rhombohedral Bi2TeI (space group R-3m, No. 166) / r2SCAN+D4 / total magnetic moment per atom 0.0 μB/atom